A Zn atom (bonded to 5 O; 3.76 Å from the defect) at an O vacancy with one H 2.0 Å away (charge -1; as H on metal; the missing O was bonded to 3 In; the metals nearest to the vacant site are In at 1.7 Å, In at 1.7 Å, In at 2.2 Å, Ga at 3.6 Å and Ga at 3.6 Å) in amorphous In-Ga-Zn-O (In:Ga:Zn = 3:1:2) was studied in DFT (r2SCAN) (remark: not checked against measurements; a learned potential made the glass; metals trap two of the electrons, and in HSE06 such forms are almost never as stable as charge +1; without the cell's charged background, about 0.2 eV higher per unit of positive charge; with the core hole its sign may differ), where its ΔEB(Zn 1s, initial state) with respect to the pristine-film Zn average equals -0.48 eV and its initial-state ΔBE(Zn 1s) vs. the same atom without the defect equals -0.05 eV.

The reaction Hf-O + CH3OH → Hf-OCH3 + H-O of one molecule with one Hf-O bond in amorphous phase of HfSiO4 (attack at the Hf of one HfO6 unit, on a typical 2.11 Å bond whose leaving O is linked to 1 Si and 2 Hf at 92° and 135° to it) was studied in r²SCAN+rVV10 (remark: this method missed its lab check on reaction energies; a learned potential made the glass; other bonds change too; the search is unsure in glasses with a metal; the attacked bond doesn't fully break), where its product-state energy with the free molecule plus empty glass as the zero of energy (negative = more stable) equals 1.24 eV.

dissociation of adsorbed Si2Cl6 into 2 SiCl3* on Ni/Si-terminated NiSi(111) precovered with 2.6 PF3 nm⁻² (periodic surface cell of 1.16 square nanometres) was studied in harmonic transition-state theory on rev-vdW-DF2 (remark: this method missed its lab check on clean surfaces' barriers; only an estimate, as no saddle converged; may be too fast, as any rise to the separated fragments isn't counted; further bonds break past the saddle), where its base-10 logarithm of the forward reaction rate constant in s⁻¹ at 200 °C equals -2.0, its base-10 logarithm of the forward reaction rate constant in s⁻¹ at 300 °C equals 0.4, its base-10 logarithm of the forward reaction rate constant in s⁻¹ at 400 °C equals 2.0 and its log10 of the probability of reaction per impinging gas molecule at 300 °C, provided the layer does not block it equals -13.0.

an antiparallel bilayer of CdCl2 on HfSe2 in AbC AcB stacking (sites lettered from the bottom, anions in capitals, strained to a common lattice) was studied in optB86b-vdW (remark: not checked against measurements), where its potential step (top vacuum minus bottom vacuum) equals 59.8 mV, its interlayer shear frequency ωS in the rigid-layer model equals 14.8 cm-1 and its layer-breathing phonon frequency with the layers treated as rigid equals 29.6 cm-1.

Within HSE06 at r²SCAN's lattice, Si on As's site next to Te on As's site in zinc-blende GaAs in F-43m (charge 0, Cs symmetry, local vibrational mode: the 3rd highest of 3, mainly a stretch of Ga-Si) is found to have a harmonic vibrational frequency (64-site supercell, single k-point) of 383 cm-1.

An Ag_Hf center in monoclinic hafnium oxide (charge +2, spin 1/2, about C1 symmetry, nucleus: O with 1 Ag at 2.07 Å and 3 Hf at 2.17 to 2.36 Å, 2.71 Å from the atom with the most spin) was studied in hybrid DFT (HSE06), where its isotropic ¹⁷O HFCC equals -5.26 MHz, its anisotropic ¹⁷O hyperfine coupling constant b (A∥ = a + 2b) equals -5.42 MHz, its CQ(¹⁷O) equals -7.60 MHz, its quadrupole asymmetry parameter equals 0.20, its net unpaired spin inside the atomic Voronoi polyhedron equals 0.034 electrons and its local s-channel spin population (PAW-sphere projection) equals 0.001 electrons.

Within HSE06 on r²SCAN+rVV10 geometries, polar orthorhombic (Pca21) HfO2 with Ca on 6.25% of the cation sites and Nb on 12.5% of the cation sites (stress-free, one quasi-random Hf26Nb4Ca2O64 cell) (remark: not checked against measurements) is found to have a calculated bandgap energy (counting any defect levels) of 4.5 eV.

The reaction Si-H + NH3 → Si-NH2 + H2 of one molecule with one Si-H bond in silicon-rich amorphous SiN:H containing 13 at.% hydrogen (modeled as Si52N56H16) (at one 1.48 Å bond picked as typical, with the attacked Si bonded to H at 1.48, N at 1.75, N at 1.76 and Si at 2.25 Å, and the leaving H to 1 Si) was studied in r²SCAN+rVV10 (remark: barely checked against measurements; the glass is a bond-switching model; probably about 0.2 eV too low, to judge by coupled cluster on molecules), where its transition-state energy relative to the gas-phase molecule and pristine glass equals 1.32 eV and its activation energy relative to the molecule's lowest-energy state next to the bond equals 1.73 eV.

Within HSE06 on r²SCAN geometries, an O atom (bonded to 4 Ga; to 3 Ga without the defect; 3.30 Å from the defect) at interstitial H (charge +1; as a hydroxyl; nearest metals Ga at 2.3 Å, Ga at 2.6 Å, Ga at 2.7 Å, Ga at 2.7 Å and Ga at 2.9 Å) in Ga2O3 (amorphous) (remark: such values missed their lab check; a learned potential made the glass) is found to have a ¹⁷O quadrupole coupling constant (C_Q) of -3.25 MHz.

An O atom (neighbours In at 2.15 Å (which has 6 O), In at 2.18 Å (6 O), In at 2.22 Å (6 O), In at 2.28 Å (5 O)) in amorphous In-Ga-Zn-O (In:Ga:Zn = 2:1:3) (non-defective cell, melt-quench realization 3, spectrum broadened by 1 eV, photon energies calibrated using the experimental ZnO peak) was studied in r²SCAN with half a core hole (remark: such values missed their lab check; a learned potential made the glass), where its O K-edge absorption onset at a cross section of 0.25 Mb equals 531.45 eV, its normalized first moment of the O K-edge XAS spectrum over 528–548 eV equals 538.46 eV, its energy of the 1st of 5 peaks in the oxygen K-edge X-ray absorption spectrum equals 533.0 eV, its E_peak (O K-edge XAS, 2nd of 5 peaks) equals 535.1 eV, its energy position of peak 3 of 5 in the O K-edge absorption spectrum equals 537.8 eV and its oxygen K-edge absorption peak energy (4th of 5 peaks) equals 539.9 eV.

A C atom (in C5HF6O2; bonded to 3 F and C; C-F 1.31 to 1.47 Å, C-C 1.50 Å) of reacted hexafluoroacetylacetone (enol) (split into C5HF6O2 (on Ga and N) and H (on N)) on GaN(10-10) (clean surface) (adsorption density 1.01 nm⁻²) was studied in r²SCAN ΔSCF on r²SCAN+rVV10 geometries (remark: its lab check passed, but had no case like this; other products may be lower; less sure, as electrons probably drifted into a level that the hole pulls down), where its binding energy Eb of the carbon 1s level with respect to the vacuum level of the surface without adsorbates (calibrated to one measured line) equals 297.39 eV.

Si2H6* → SiH3SiH2* + H* on Ru(10-15) precovered with 5.9 Si/nm² (periodic surface cell of 1.35 square nanometres) was studied in harmonic transition-state theory on r²SCAN+rVV10//rev-vdW-DF2 (remark: the same calculation in rev-vdW-DF2 missed its lab check on clean surfaces' barriers; an adsorbate has partly split), where its 300 °C reverse rate constant per site at unit coverages, log10(k/s⁻¹) equals 2.5.